{"compound": "(10-11)-oriented HfMn6Sn6 surface", "space_group": "No. 191", "system": "thickness t = 8.2 Å", "method": "r2SCAN", "net magnetization [μB per atom]": 1.75}
{"compound": "Ga7P6As", "space_group": "No. 146", "system": "S_P (site 1 of 2), substituted fraction x = 1/12", "method": "PBEsol", "computed largest eigenvalue gap in the neighborhood of the Fermi level [eV]": 1.322, "computed gap between the highest occupied and lowest unoccupied levels [eV]": 0.000}